DFT results

| formula | symmetry | functional | reflectance dip wavelength [nm] | reflectivity at the dip [%] |
|---|---|---|---|---|
| Rh6YP4 | P-6 | r2SCAN meta-GGA | 660 | 48 |
| Sc8NSe3S3 | R-3m | r2SCAN meta-GGA | 430 | 24 |
| ZnRh3Ta2 | P-3m1 | r2SCAN meta-GGA | 540 | 47 |
| Ce2PO2 | P-3m1 | r2SCAN meta-GGA | 610 | 33 |
| Zn2CuY3 | Cmmm | r2SCAN meta-GGA | 400 | 42 |
| Ti3CSe3 | P2_1/m | r2SCAN meta-GGA | 430 | 36 |
| TiCoRhGe | F-43m | r2SCAN meta-GGA | 460 | 50 |
| Sn2Pd3Mg2 | R3m | r2SCAN meta-GGA | 480 | 22 |
| B2 RuTa | Pm-3m | r2SCAN meta-GGA | 650 | 41 |
| NbBiSe | C2/m | r2SCAN meta-GGA | 600 | 45 |
| MgCa3N2 | C2/m | r2SCAN+rVV10 | 740 | 13 |
| TlMgBa | P4/nmm | r2SCAN meta-GGA | 500 | 39 |